DFT results

Crystal & Symmetry & Theory & Unit-cell parameter a [Å] & b-axis lattice constant [Å] & Unit-cell parameter c [Å] & Density [g/cm³] & ⟨d$_{NN}$⟩ [Å] \\
\hline
CuBiS & P1, no. 1 & DFT (r2SCAN) & 4.071 & 5.827 & 6.304 & 7.045 & 2.400 \\